We ran r2SCAN meta-GGA on an In atom (bonded to 5 O and 1 H; to 6 O without the defect; 1.97 Å from the defect) at an O vacancy holding one H (charge -1; as H on metal; the missing O was bonded to 4 In; nearest metals Ga at 1.7 Å, In at 1.7 Å, In at 1.8 Å, In at 3.2 Å and Zn at 3.6 Å) in amorphous oxide with a metal composition of In:Ga:Zn = 4:1:1 (remark: not checked against measurements; a learned potential made the glass; it may ionize in a larger cell; metals trap two of the electrons, and in HSE06 such forms are almost never as stable as charge +1; without the cell's charged background, about 0.2 eV higher per unit of positive charge; with the core hole its sign may differ) and found that its initial-state In 1s core-level shift (CLS) from the mean In binding energy in the defect-free film is 0.21 eV and its initial-state In 1s core-level binding energy shift relative to the same atom in the defect-free structure is 0.07 eV.